First-principles data

## [RuO(SO4)(H2O)4](aq), octahedral, triplet, ligand bound by 1 sulfuryl O; ligand, in any protonation state: sulfate
ωB97M-V/SMD//B3LYP-D4 with no outer waters results
Wiberg bond order of the Ru–O bond to the ligand's sulfuryl group: 0.43
WBI for the terminal Ru–oxo bond: 1.65
smallest Ru–O(water) Wiberg bond index (WBI): 0.21
highest WBI among the Ru–H2O bonds: 0.36